rev-vdW-DF2 gives the transformation of surface-bound Ta(NH$_{2}$)Br$_{3}$ into surface-bound Ta(HBr)(NH)Br$_{2}$ on the nitrogen-terminated (10-11) face of epsilon-TaN (remark: this method missed its lab check; only an estimate, as no saddle converged) an activation barrier from the adsorbed reactant of 1.81 eV.
RPBE//rev-vdW-DF2 predicts that the carbon-depositing step CH$_{3}$C(C)O* → CH$_{3}$CO* + C* on the (111) face of rhodium has an activation barrier from the adsorbed reactant of 0.64 eV.
rev-vdW-DF2 predicts that SiCl transfer from adsorbed cyclo[CH(SiCl)CHCHCHCH] to the Si-terminated (10-11) surface of hexagonal MoSi$_{2}$ to leave adsorbed Cp (remark: this method missed its lab check) has an activation barrier from the adsorbed reactant of 0.94 eV.
optB88-vdW//rev-vdW-DF2 gives the reaction SiFN(CH3)2* → SiN(CH3)2* + F* on Si-terminated IrSi(011) (axes b < a < c) (remark: the same calculation in rev-vdW-DF2 missed its lab check) an activation barrier from the adsorbed reactant of 0.90 eV.
rev-vdW-DF2 gives the reaction CH3CH* → CH3* + CH* on Ir(111) (remark: this method missed its lab check) an activation barrier from the adsorbed reactant of 0.89 eV.
optB88-vdW//rev-vdW-DF2 predicts that the reaction MoO(PhMe)* → Mo(PhMe)* + O* on Mo(110) (remark: the same calculation in rev-vdW-DF2 missed its lab check; the saddle has no imaginary mode on a rigid slab) has an activation barrier from the adsorbed reactant of 0.74 eV.
optB88-vdW//rev-vdW-DF2 predicts that the reaction CO* → C* + O* on Si-terminated tetragonal WSi2(112) (remark: the same calculation in rev-vdW-DF2 missed its lab check; the surface itself rearranges) has an activation barrier from the adsorbed reactant of 0.86 eV and an energy of the transition state relative to the gas-phase reactant of 0.04 eV.
optB88-vdW//rev-vdW-DF2 gives the dissociation of adsorbed AlClI$_{2}$ into adsorbed AlI$_{2}$ and Cl on the Al/Rh-terminated RhAl(110) surface (remark: the same calculation in rev-vdW-DF2 missed its lab check; a pose with a barely broken bond is lower; the saddle has no imaginary mode on a rigid slab) an activation barrier from the adsorbed reactant of 0.14 eV.
optB88-vdW//rev-vdW-DF2 predicts that the reaction AlH(Me-amd)* → Al(Me-amd)* + H* on Al/Ni-terminated NiAl(110) (Me-amd: N,N'-dimethylacetamidinate) (remark: the same calculation in rev-vdW-DF2 missed its lab check) has an activation barrier from the adsorbed reactant of 0.16 eV.
r²SCAN+rVV10//rev-vdW-DF2 predicts that the carbon-depositing step CH$_{3}$C(C)CHC(C)C* → CH$_{3}$C(C)CHCC* + C* on the (0001) face of ruthenium (remark: the same calculation in rev-vdW-DF2 missed its lab check) has an activation barrier from the adsorbed reactant of 0.95 eV.
rev-vdW-DF2 gives Mo(NH$_{2}$)F$_{6}$* → MoF$_{6}$* + NH$_{2}$* on the Mo/N-terminated β-Mo$_{2}$N(001) surface (remark: this method missed its lab check; the barrier may be too low, as DFT didn't follow the whole path) an activation barrier from the adsorbed reactant of 0.40 eV.
RPBE//rev-vdW-DF2 gives the reaction AlH(Me-amd)* → AlH* + Me-amd* on Cu(111) (Me-amd: N,N'-dimethylacetamidinate) (remark: DFT didn't follow the whole path) an activation barrier from the adsorbed reactant of 1.73 eV.
rev-vdW-DF2 predicts that Al–Br bond scission on Al-terminated Al$_{3}$Ti(110) (*Al(N(CH$_{3}$)$_{2}$)Br$_{2}$ → *Al(N(CH$_{3}$)$_{2}$)Br + *Br) (remark: this method missed its lab check) has an activation barrier from the adsorbed reactant of 0.16 eV and an energy of the transition state relative to the gas-phase reactant of -2.41 eV.
rev-vdW-DF2 predicts that SiHBr$_{3}$* → SiBr$_{3}$* + H* on C49 TiSi$_{2}$(021) (Si-terminated, a < c < b setting) (remark: this method missed its lab check) has an activation barrier from the adsorbed reactant of 0.11 eV and an energy of the transition state relative to the gas-phase reactant of -0.31 eV.
RPBE//rev-vdW-DF2 predicts that the elementary step CH$_{3}$C(CH$_{2}$)N* + * → CH$_{3}$C(CH)N* + H* on Co(0001) has an activation barrier from the adsorbed reactant of 0.58 eV.
r²SCAN+rVV10//rev-vdW-DF2 gives the elementary step CH$_{3}$CO* + * → CH$_{3}$C* + O* on W(110) (remark: the same calculation in rev-vdW-DF2 missed its lab check) an activation barrier from the adsorbed reactant of 0.16 eV.